DFT results

crystal	space group	system	theory	remark	result
reaction 1/2 Mo3Si(s) + MoOCl4(g) → 2 MoCl2(s) + 1/2 SiO2(s) + 1/2 Mo(s)	-	-	optB88-vdW//rev-vdW-DF2	this method missed its lab check, putting depositions too far uphill	electronic reaction energy -3.91 eV; reaction free energy with each gas at 1 bar (200 °C) -2.71 eV; reaction free energy with each gas at 1 bar (300 °C) -2.48 eV; reaction free energy with each gas at 1 bar (400 °C) -2.25 eV
InGaZnO4	P2/m	vacancy–aluminum defect pair (v_O–Al_Zn), cation-ordered cell, O site with 3 In + 1 Zn neighbours and average bond length 2.12 Å, M = 0 μB at charge +3, M = 1 μB at charge +2	DD-r²SCAN	one charge is never the lowest (negative U); the pair isn't bound at some charges; such values missed their lab check	relaxation energy (charge +3, from the geometry of charge +2) 1.06 eV; Huang Rhys factor (charge +3, from the geometry of charge +2) 40; effective phonon energy (charge +3, along the +3/+2 configuration coordinate) 22 meV; effective phonon energy (charge +2, along the +3/+2 configuration coordinate) 21 meV; emission width at 0 K (hole capture at charge +2) 0.45 eV
Nb2C	P-3m1	-	r²SCAN + Boltzmann transport with electron-phonon scattering	this method missed its lab check on Hall coefficients for a constant mean free path; the lattice has imaginary phonons at 295 K in one or more functionals	ordinary weak-field Hall coefficient at 295 K (negative if electron-like) (field along a) -37.4 ×10⁻¹⁰ m³/C; ordinary weak-field Hall coefficient at 295 K (negative if electron-like) (field along c) -28.2 ×10⁻¹⁰ m³/C; ordinary weak-field Hall coefficient at 295 K (negative if electron-like) (averaged over directions) -34.3 ×10⁻¹⁰ m³/C; phonon-limited Hall mobility at 295 K (from the means over directions) 150 cm²/(V s)
*CHNH → *HCN + *H on NbSi2(10-12) (Si-terminated)	-	-	RPBE//rev-vdW-DF2	not checked against measurements	reaction energy (each species adsorbed separately) -0.16 eV
the reactant complex of the gas-phase oxidative addition Co(CO)3 + Si2H6 → Co(SiH3)2(CO)3	-	doublet	PBE0-D3(BJ)//ωB97X-D3(BJ)	not checked against measurements	enthalpy at 298 K relative to the separated reactants -61.1 kJ/mol
wurtzite GaN containing 4.17 at.% boron relative to total cations	-	(0001) film, in-plane biaxial strain +3%, a single quasi-random Ga46B2N48 configuration	r²SCAN+rVV10	-	volume per cation site 23.08 Å³; c/a ratio 1.559; mean internal parameter u 0.3832; mean in-plane stress (positive if tensile) 12.3 GPa
Si–F bond-breaking reaction in the aqueous acid hydrolysis of SiH3-F by H3O⁺	-	3 extra explicit H2O, [etchant] = 1 M, associative pathway	ωB97M-V/SMD//B3LYP-D4	this method missed its lab check; no saddle was found, so a constrained structure stands in for it; probably too high, as the hydronium must stay beside the bond	Gibbs energy of the first transition state relative to the separated reactants (Si-O forms, 25 °C) 50.5 kJ/mol
second activated complex formed when an aqueous OH⁻ ion cleaves the germanium–silicon bond of the SiGe model compound Ge(OH)3-SiH3	-	3 further explicit waters, etchant at 1 mol/L, associative path; at this point: Ge-Si breaks	ωB97M-V/SMD//B3LYP-D4	-	Ge-Si Wiberg bond order (bond to the leaving group) 0.11; intrinsic atomic orbital charge on the central Ge 1.73 e; intrinsic atomic orbital charge on the leaving Si -0.30 e
atomic sulfur adsorbed on the Si(100)-(2×1) surface with one OH and one H per dimer, all OH groups on the same side of the dimer row	-	0.85 adsorbates per nm²	RPBE-D3//r²SCAN+rVV10	not checked against measurements; a bond of the surface opens	adsorption energy (negative if bound) -4.42 eV
chlorine interstitial (Cl_i) in a-In-Ga-Zn-O with In:Ga:Zn = 2:1:2	-	at a site where it rests at charge -1 as a chloride ion, with Cl bonded to Zn at 2.42 Å, In at 2.62 Å, In at 2.72 Å, Zn at 2.84 Å, Fermi level at the conduction band minimum, against ½Cl2	HISS	a learned potential made the glass; not checked against measurements; one site in one model	formation energy (charge -1) -1.49 eV
bond scission of adsorbed CHOH that gives COH* and H* on molybdenum (111)	-	-	harmonic transition-state theory on optB88-vdW//rev-vdW-DF2	the same calculation in rev-vdW-DF2 missed its lab check on barriers	log10 of the forward rate constant in s⁻¹ (200 °C) 9.1; log10 of the forward rate constant in s⁻¹ (300 °C) 9.8; log10 of the forward rate constant in s⁻¹ (400 °C) 10.3; log10 of the backward rate constant in s⁻¹ (300 °C, per site at unit coverages) 4.9
a-In-Ga-O (cation ratio In:Ga = 1:5)	-	O atom (bonded to 1 In and 2 Ga; 2.36 Å from the defect) at interstitial H (charge +1; as a hydroxyl; nearest metals In at 2.4 Å, Ga at 2.5 Å, In at 2.6 Å, Ga at 3.0 Å and Ga at 3.4 Å)	LAK on r²SCAN geometries	such values missed their lab check; a learned potential made the glass	quadrupole coupling C_Q of ¹⁷O 5.03 MHz
Rh	Fm-3m	Au migration by the vacancy mechanism, path: the lowest for long-range travel, on Rh's site, paired with a vacancy of Rh	RPBE	the same calculation in PBEsol missed its lab check	lowest principal value of the saddle's elastic dipole less the ground state's orientation average (positive if it expands the crystal) -1.0 eV; middle principal value of the saddle's elastic dipole less the ground state's orientation average (positive if it expands the crystal) 2.4 eV; highest principal value of the saddle's elastic dipole less the ground state's orientation average (positive if it expands the crystal) 12.6 eV
the second intermediate in the aqueous cleavage of the Si-O bond of Si(OSiH3)2F-OSiH3 (a cluster model of SiO2) by water (helped by H2PO4⁻)	-	3 further explicit waters, etchant at 1 mol/L, associative path; at this point: adduct	ωB97M-V/SMD//B3LYP-D4	-	Si-O Wiberg bond order (bond to the leaving group) 0.49; intrinsic atomic orbital charge on the central Si 1.90 e; intrinsic atomic orbital charge on the leaving O -0.99 e
aqueous [Mn(NH3)(OH)(H2O)4]⁺	-	octahedral, sextet	B3LYP-D4/C-PCM with no outer waters	-	O-H bond length of the most positive H 0.971 Å; zero-point energy 376.8 kJ/mol; coordination number of Mn 6
β-Ga2O3	C2/m	F on O's site next to N on O's site, in its lowest form at each charge	r²SCAN	the supercell may bias an open shell's anisotropy; not checked against measurements	slope of the formation energy with tensile biaxial strain in the (001) plane (charge +1, Fermi level at the valence band top) -79 meV/%; slope of the formation energy with tensile strain under uniaxial stress along [100] (charge +1, Fermi level at the valence band top) -1 meV/%